Formula & Space group & Theory & Remark & Energy relative to the composition-weighted average of Cd$_6$S$_2$SeTe$_3$ and Zn$_6$S$_2$SeTe$_3$ in their Cm forms [meV per atom] \\
\hline
ZnCd$_5$S$_2$SeTe$_3$ & Cm, #8 & revPBE0 & doubtful: it includes the strain energy of another functional's geometry & 7.235 \\